formula & space group & functional & remark & highest zone-center phonon [cm⁻¹] \\
\hline
Sr2CuGa3 & Pmm2 & PET-OMAD-S (machine-learned potential) & without LO-TO splitting & 216 \\